Simulation summary

| formula | case | theory | remark | thermochemical threshold energy at 0 K [eV] |
|---|---|---|---|---|
| gas-phase ion-pair formation e⁻ + SiH3(dmp) → SiH2(dmp)⁺ + H⁻ + e⁻ | dmp: 3-dimethylaminopropyl | PBE0-D3(BJ)//ωB97X-D3(BJ) | not checked against measurements | 7.30 |
| gas-phase reaction e + CH3CHFCH3 → CH3CHFCH2 + H⁺ + 2e | parent molecule: 2-fluoropropane | CCSD(T)//ωB97X-D3(BJ) | - | 17.98 |
| gas-phase dissociative ionization e⁻ + Ga(C5Me5) → Ga⁺ + C5Me5 + 2 e⁻ | - | ωB97M-V//ωB97X-D3(BJ) | not checked against measurements | 9.25 |
| the gas-phase ion-pair formation e⁻ + Si(nPr)(OMe)2 → Si(OMe)2⁺ + nPr⁻ + e⁻ | - | ωB97M-V//ωB97X-D3(BJ) | not checked against measurements | 10.08 |
| the gas-phase dissociative electron attachment e⁻ + InHI → InH + I⁻ | - | ωB97M-V//ωB97X-D3(BJ) | not checked against measurements | -1.39 |
| the gas-phase dissociative electron attachment e⁻ + SnMe(NMe2)2 → SnMe(NMe2) + NMe2⁻ | - | B2GP-PLYP-D3(BJ)//ωB97X-D3(BJ) | not checked against measurements | 0.55 |
| the gas-phase dissociative electron attachment e⁻ + Co(OMe) → Co + OCH3⁻ | - | PBE0-D3(BJ)//ωB97X-D3(BJ) | not checked against measurements; a ground state's spin is unsure | 1.41 |
| gas-phase ion-pair formation e⁻ + Bi(vinyl)2 → Bi(vinyl)⁺ + C2H3⁻ + e⁻ | - | CCSD(T)//ωB97X-D3(BJ) | not checked against measurements | 8.94 |
| the gas-phase dissociative electron attachment e⁻ + ZrF(OH) → Zr(OH) + F⁻ | - | PBE0-D3(BJ)//ωB97X-D3(BJ) | not checked against measurements; a ground state's spin is unsure | 3.52 |
| the gas-phase dissociative ionization e⁻ + MeSO3H → CH3SO2⁺ + OH + 2 e⁻ | parent molecule: methanesulfonic acid | CCSD(T)//ωB97X-D3(BJ) | not checked against measurements | 12.51 |
| O⁻ formation from gaseous SeO2(OH) by electron-induced ion-pair dissociation, leaving SeO(OH)⁺ | - | B2GP-PLYP-D3(BJ)//ωB97X-D3(BJ) | not checked against measurements | 9.99 |
| dissociative attachment of a free electron to HfCl3(OSiH3) (gas phase, products HfCl2(OSiH3)⁻ and Cl) | - | r2SCAN-D4//ωB97X-D3(BJ) | not checked against measurements | 4.29 |
| gas-phase ion-pair formation e⁻ + Se(vinyl)Cl → Se(vinyl)⁺ (rearranged) + Cl⁻ + e⁻ | - | ωB97M-V//ωB97X-D3(BJ) | not checked against measurements; a ground state's spin is unsure | 7.49 |
| gas-phase dissociative electron attachment e⁻ + GaH(NMe2)2 → Ga(NMe2)2 + H⁻ | - | B2GP-PLYP-D3(BJ)//ωB97X-D3(BJ) | not checked against measurements | 2.92 |
| the gas-phase ion-pair formation e⁻ + Rh(MeCp)(CO)2 → Rh(MeCp)(CO)⁻ + CO⁺ + e⁻ | - | r2SCAN-D4//ωB97X-D3(BJ) | not checked against measurements | 14.85 |
| gas-phase dissociative electron attachment e⁻ + Si(OH)3(OEt) → Si(OH)3⁻ + OEt | - | PBE0-D3(BJ)//ωB97X-D3(BJ) | not checked against measurements; a structure keeps a stray imaginary mode | 3.78 |